First-principles data

La2In in P-6m2, (10-10) surface by r2SCAN => specific surface energy 0.9 J/m²